DFT results

With HSE06-D3(BJ)//r²SCAN+rVV10 with a ωB97M-V cluster correction, we obtain for the etch step (*C)2(*CH)CH + OH(g) → (*C)2(*CH)C• + H2O(g) (OH• taking H) on diamond(100)-(2×1) with H on both atoms of every dimer, one each (A = 1.01 nm² per surface cell) (remark: r2SCAN+rVV10 missed its lab check on barriers; no saddle was found; semilocal DFT tends to lower or remove radicals' barriers; the barrier from the intact adsorbed state is unknown) a maximum energy climb along the path through desorption, from any state to a later one of 0.29 eV.
With r²SCAN+rVV10, we obtain for a perovskite BaZrO3 supercell of 8 formula units with 2 Ba replaced by Bi and another 1 Ba removed (lowest-energy configuration in the search, zero-stress geometry, symmetry P4mm) (remark: not checked against measurements) an average bond length at the Ba sites of 2.905 Å, a shortest Ba–X bond (X = any bonded atom) of 2.756 Å, an effective number of neighbours coordinating barium of 11.2, a maximum Ba displacement from the ideal position of 0.13 Å, an average bond length at the Bi sites of 2.257 Å and a shortest Bi–X bond (X = any bonded atom) of 2.239 Å.